bare TiN(100), reaction C8H17S* + H2 → OctSH + H* at a full inhibitor layer of 1-octanethiol (bound by OctSH → C8H17S* + ½ H2; 5.6 per nm²), 1.78 nm² cell
functional: optB88-vdW//r2SCAN+rVV10
remark: r2SCAN+rVV10 missed its lab check on layers' densities and losses
reaction energy to the adsorbed products, relative to the separated reactants: 0.99 eV
ΔE_r for non-interacting reactants going to non-interacting products: 2.71 eV
overall energy change from isolated reactants to isolated products (with annealing of the surface): 2.44 eV
desorption energy E_des of the gas-phase product: 1.73 eV

a-HfO2 (F coverage: 6.7 nm⁻²), reaction MoCl5 → MoCl4* + Cl* at a full inhibitor layer of butanethiol (bound by BuSH + F* → C4H9S* + HF; 4.2 per nm²), less one molecule per cell,, A = 1.19 nm² per cell
functional: r2SCAN+rVV10
remark: not checked against measurements; in the adsorbed product the ligand only bridges to the surface; one patch of a glass that a learned potential made; the slab has a lower form
reaction energy to the adsorbed products, relative to the separated reactants: -0.38 eV

a-SiO2 (4.1 OH/nm²), reaction [C6H6O3P]* + Ru(tmm)(CO)3 → [C6H6O3P]Ru(tmm)(CO)2* + CO (Ru(tmm)(CO)3 = tricarbonyl(trimethylenemethane)ruthenium) at a full inhibitor layer of phenylphosphonic acid (bound by PhPO3H2 + OH* → PC6H6O3* + H2O; 3.4 per nm²), less one molecule per cell,, A = 1.45 nm² per cell
functional: HSE06-D3(BJ)//r2SCAN+rVV10
remark: not checked against measurements; one patch of a glass that a learned potential made; the slab has a lower form
reaction energy to the adsorbed products, relative to the separated reactants: 0.34 eV
ΔE_r for non-interacting reactants going to non-interacting products: 0.50 eV